DFT results

Formula & System & Theory & Remark & Result \\
\hline
adsorbed HNO$_3$ on alpha-cristobalite SiO$_2$(101), 4.9 single SiOH/nm² & coverage 0.61 per nm², intact & HSE06-D3//r²SCAN+rVV10 & the same calculation in r2SCAN+rVV10 missed its lab check & E$_{slab}$+ads − E$_{slab}$ − E$_{ads}$,free -0.71 eV \\
BH$_3$ adsorbed on TiN(111) with a full monolayer of NH at the next N lattice sites & coverage 1.08 per nm², intact & r²SCAN+rVV10 & not checked against measurements; an idealized termination; counts from the monomer, though the vapour can be largely dimers; a bond of the surface opens & E$_{slab}$+ads − E$_{slab}$ − E$_{ads}$,free -1.35 eV \\
AlCl3 adsorbed on hydroxylated rutile SnO2(110), with 4.7 terminal OH and 4.7 bridging OH per nm² & coverage 0.78 per nm², intact & r²SCAN+rVV10 & not checked against measurements; depends on the slab's thickness; counts from the monomer, though the vapour can be largely dimers; a bond of the surface opens & E$_{slab}$+ads − E$_{slab}$ − E$_{ads}$,free -2.27 eV \\
CO adsorbed on the Rh(111) surface precovered with 9.9 × 10^14 AlCl/cm² & 1.01 nm² cell & optB88-vdW//rev-vdW-DF2 & the same calculation in rev-vdW-DF2 missed its lab check on clean surfaces; the layer rearranges into a higher form than its reference, and a lower one may exist; an adsorbed state may be short-lived & chemisorption or physisorption energy (negative if bound) -0.27 eV; E$_{ads}$ − E$_{ads}$(clean surface), positive if weaker 1.73 eV \\
EtSH/Ir(111) (clean surface) & coverage 0.98 per nm², intact & r²SCAN+rVV10 & this method missed its lab check & E$_{slab}$+ads − E$_{slab}$ − E$_{ads}$,free -1.70 eV \\
atomic Cl adsorbed on bare MgO(100) & coverage 0.71 per nm² & rev-vdW-DF2//r²SCAN+rVV10 & not checked against measurements & E$_{slab}$+ads − E$_{slab}$ − E$_{ads}$,free -1.47 eV; adsorption energy with respect to 1/2 Cl$_2$(g) -0.05 eV \\
HfCp(NMe2)3 adsorbed on bare β-Mo2N(001) & coverage 0.69 per nm², intact & r²SCAN+rVV10 & this method missed its lab check; the surface is metastable, as it has a lower form & E$_{slab}$+ads − E$_{slab}$ − E$_{ads}$,free -3.23 eV \\
CH$_3$Cl on the Si-terminated (10$\bar{1}$2) surface of TaSi$_2$ & - & RPBE//rev-vdW-DF2 & the same calculation in rev-vdW-DF2 missed its lab check & chemisorption or physisorption energy (negative if bound) 0.21 eV; formation energy w.r.t. CH$_4$(g) + HCl(g) + H$_2$(g) 1.14 eV \\
BCl$_3$ adsorbed on H-terminated Si(100)-(2×1) with one H per dimer atom & coverage 0.85 per nm², intact & HSE06-D3//r²SCAN+rVV10 & not checked against measurements & E$_{slab}$+ads − E$_{slab}$ − E$_{ads}$,free -0.36 eV \\
adsorbed CH$_3$OH on Al/Rh-terminated RhAl(110) & - & RPBE//rev-vdW-DF2 & the same calculation in rev-vdW-DF2 missed its lab check & chemisorption or physisorption energy (negative if bound) -0.17 eV; formation energy w.r.t. CH$_4$(g) + H$_2$O(g) + H$_2$(g) 1.12 eV \\
Mo(C6H6)2 adsorbed on Si-terminated hexagonal MoSi2(10-11) & - & optB88-vdW//rev-vdW-DF2 & the same calculation in rev-vdW-DF2 missed its lab check & chemisorption or physisorption energy (negative if bound) -1.36 eV; formation energy, ΔE$_{form}$, using solid Mo, CH$_4$ gas and H$_2$ gas as references 12.80 eV \\
Ru(dmpd)2 adsorbed on Ru(0001) precovered with 10.1 H per nm² & 1.59 nm² cell, dmpd: 2,4-dimethylpentadienyl & rev-vdW-DF2 & this method missed its lab check on clean surfaces; the search may have missed a lower arrangement of the layer & chemisorption or physisorption energy (negative if bound) -0.70 eV; E$_{ads}$ − E$_{ads}$(clean surface), positive if weaker 0.41 eV \\
RuCp2 adsorbed on a free monolayer of MoS2, with one top S in 16 missing & coverage 0.72 per nm², intact & RPBE-D3//r²SCAN+rVV10 & not checked against measurements; the gap nearly closes, so it's sensitive to the cell and method & E$_{slab}$+ads − E$_{slab}$ − E$_{ads}$,free -0.63 eV \\
pyridine adsorbed on fluorinated α-Al2O3(0001), with 15.3 bridging F per nm² & coverage 0.73 per nm², intact & RPA+rSE@PBEsol//r²SCAN+rVV10 & not checked against measurements & E$_{slab}$+ads − E$_{slab}$ − E$_{ads}$,free -0.30 eV \\
adsorbed AlI on Al/Ni-terminated NiAl(110) & - & optB88-vdW//rev-vdW-DF2 & the same calculation in rev-vdW-DF2 missed its lab check & chemisorption or physisorption energy (negative if bound) -2.36 eV; formation energy, ΔE$_{form}$, using solid Al, HI gas and H$_2$ gas as references -2.04 eV \\
PH$_3$ adsorbed on H-terminated Ge(100)-(2×1) with one H per dimer atom & coverage 0.78 per nm², intact & r²SCAN+rVV10 & not checked against measurements & E$_{slab}$+ads − E$_{slab}$ − E$_{ads}$,free -0.23 eV \\
CF/CoSi$_2$(111) adsorption system, bare substrate with Si-Co-Si trilayer termination & coverage 0.91 per nm², intact & vdW-DF2 & not checked against measurements; at best metastable, as a reacted form is lower in r2SCAN+rVV10; a bond of the surface opens & E$_{slab}$+ads − E$_{slab}$ − E$_{ads}$,free -2.97 eV \\
SiH$_2$Cl$_2$* on Cu(111) & - & r²SCAN+rVV10//rev-vdW-DF2 & the same calculation in rev-vdW-DF2 missed its lab check & chemisorption or physisorption energy (negative if bound) -0.86 eV; formation energy w.r.t. HCl(g) + SiH$_4$(g) + H$_2$(g) -2.52 eV \\
AlCl3(ads) on surface-fluorinated wurtzite-structure ZnO(10-10) with 11.9 F per 100 Å² & coverage 0.75 × 10¹⁴ cm⁻², molecular state & ωB97M-V//r²SCAN+rVV10 & not checked against measurements; counts from the monomer, though the vapour can be largely dimers; the surface is metastable, as it has a lower form; at best metastable, as a reacted form is lower in r2SCAN+rVV10; a bond of the surface opens & E$_{slab}$+ads − E$_{slab}$ − E$_{ads}$,free -2.30 eV \\
atomic Cl adsorbed on Si/Ti-terminated C54-TiSi2(131) (axes a < b < c) & - & rev-vdW-DF2 & this method missed its lab check & chemisorption or physisorption energy (negative if bound) -4.29 eV; E$_f$ (vs. HCl(g), H$_2$(g)) -2.01 eV \\
H2O adsorbed on Si-terminated MnP-type RhSi(011) (axes b < a < c) & - & rev-vdW-DF2 & this method missed its lab check & chemisorption or physisorption energy (negative if bound) -0.65 eV \\
CH$_3$* on Mo(111) & - & rev-vdW-DF2 & this method missed its lab check & chemisorption or physisorption energy (negative if bound) -2.44 eV; E$_f$ (vs. CH$_4$(g), H$_2$(g)) 0.02 eV \\
SiH2Br2 adsorbed on Si-terminated Mo3Si(110) & - & rev-vdW-DF2 & this method missed its lab check; some starts fell apart, so it may be short-lived & chemisorption or physisorption energy (negative if bound) -1.69 eV; formation energy w.r.t. HBr(g) + SiH$_4$(g) + H$_2$(g) -3.21 eV \\
Co(acac)2 adsorbed on Al/Co-terminated CoAl(110) precovered with 4.4 C2H5 per nm² & 1.6 nm² cell, acac: acetylacetonate & rev-vdW-DF2 & this method missed its lab check on clean surfaces & chemisorption or physisorption energy (negative if bound) -0.92 eV \\